| Crystal | Space group | Case | Functional | Remark | Direction-averaged hole mass m<sub>h</sub> (harmonic mean) [m_0] |
|---|---|---|---|---|---|
| rocksalt SrO | Fm-3m | at a pressure of 16 GPa | r²SCAN | doubtful | 0.962 |
| tetragonal BaLu<sub>2</sub>ZnSe<sub>5</sub> | I4/mcm | - | r²SCAN | - | 0.573 |
| LiBiTi2O6 | P4mm | - | vdW-DF3-opt1 | - | 0.526 |
| La2InS4Cl | C2/m | - | mBEEF | - | 0.616 |
| AgCFO3Sr | P-6m2, No. 187 | - | LDA | doubtful | 1.689 |
| YZr2NbO8 | I-4 | - | r²SCAN | doubtful | 1.911 |
| Rb2PBr5 | I4mm | - | r²SCAN | - | 2.154 |
| orthorhombic CuC<sub>2</sub>N<sub>3</sub> | Cmcm | - | r2SCAN+D3(BJ) | doubtful | 0.994 |
| monoclinic PtTeCl<sub>2</sub> | P2<sub>1</sub>/m | - | rev-vdW-DF2 | doubtful: it relaxed to a cell whose proportions differ from the given one's by over 8% | 1.619 |
| orthorhombic Na<sub>3</sub>InP<sub>2</sub> | Ibam | - | r²SCAN | - | 0.475 |
| Hf2HgI2Br2 | C2/m | - | r2SCAN+rVV10 | doubtful | 1.025 |
| monoclinic RbScZnBr<sub>4</sub>Cl<sub>2</sub> | C2 | - | PBEsol | doubtful | 2.909 |
| monoclinic Ag<sub>3</sub>SiF<sub>7</sub> | Cm | - | r²SCAN | doubtful | 3.188 |
| tetragonal Cs<sub>2</sub>Ca<sub>2</sub>AsBi | P4mm | - | r²SCAN | doubtful: two programs disagree under PBEsol | 1.365 |
| PbCdSe2 | P-4m2 | - | MN15-L | - | 0.747 |
| CdHg2S2Se | C2 | - | LDA | - | 0.764 |